Computed values

compound & space group & system & functional & remark & result \\
\hline
tetragonal ZnPd$_2$Sc$_3$ & P4/mmm & (110)-oriented surface, 4.7 Å thin film & PET-MAD-S 1.6 (machine-learned potential) & - & specific surface energy 1.29 J/m2 \\
MnAl12 & Im-3 & Co substituting for Al, 8.33% Co & DFT (r2SCAN) & - & density of electronic states g(E) within roughly 0.4 eV on either side of the Fermi level 0.458 states/eV per atom \\
L12 Ni3Fe & Pm-3m & Pt substituting for Ni, 1 in 24 & DFT (PBEsol) & - & density of electronic states g(E) within roughly 0.4 eV on either side of the Fermi level 0.881 states/eV per atom; near-E$_F$ spin polarization -59.51 %; total spin moment per cell 37.63 μB; largest on-site spin moment 2.886 μB \\
orthorhombic BiIrS & Pca2$_1$ & (100)-oriented surface, 6.1 Å thin film & rVV10 & - & ionization energy 4.64 eV \\
tetragonal PbCs$_2$F$_2$Cl$_2$ & I4/mmm & (100)-oriented surface, 9.7 Å thin film & N12-SX & - & theoretical E$_g$ 4.84 eV \\
AgCuS & Cmcm & neutral Ag vacancy, 24-atom cell, from the pure elements & DFT (PBEsol) & - & formation energy -0.14 eV \\
orthorhombic PtMg$_2$Sr & Cmcm & - & vdW-DF-C09 & doubtful: it includes the strain energy of another functional's geometry & formation energy -0.62 eV atom⁻¹ \\
rhombohedral Sc$_2$GeS & R$\bar{3}$m & - & DFT (PBEsol) & - & compression modulus 90 GPa \\
tetragonal GaIr$_2$TiLa & I$\bar{4}$m2 & (100)-oriented surface, 8.1 Å thin film & DFT (r2SCAN) & - & work function Φ 3.60 eV \\
MoWNi4Si6 & Pm & - & HSE12s & - & density of electronic states g(E) within roughly 0.4 eV on either side of the Fermi level 0.169 states/eV per atom \\
Ga4Al2N5P & Cm & S substituting for P, 1 in 6 & DFT (PBEsol) & - & energy of substitution -0.57 eV \\
hexagonal ScLuY$_2$O$_6$ & P$\bar{6}$m2 & - & DFT (r2SCAN) & - & harmonic mean of the directional hole effective masses 1.141 m0 \\
triclinic ordered GaTe$_{0.5}$Se$_{0.5}$ & P$\bar{1}$ & neutral selenium antisite on the gallium site (site 4 of 4), supercell size: 32 atoms & rVV10 & - & total spin moment per cell 1 μB; largest on-site spin moment 0.301 μB \\
monoclinic Pb$_2$O$_3$ & P2$_1$/c & (001)-oriented surface, 3.6 Å thin film & r²SCAN+rVV10 & - & specific surface energy 0.84 J/m2 \\
paramelaconite (Cu$_4$O$_3$) & - & substitutional phosphorus on the oxygen site (site 1 of 2), 1 out of 12 & BEEF-vdW & - & density of electronic states g(E) within roughly 0.4 eV on either side of the Fermi level 0.338 states/eV per atom; near-E$_F$ spin polarization -2.91 %; total spin moment per cell 2.673 μB; largest on-site spin moment 0.375 μB \\
orthorhombic K$_2$SBr$_3$Cl$_3$ & Fmm2 & - & hybrid DFT (HSE06) & - & mean Br NN distance 2.470 Å \\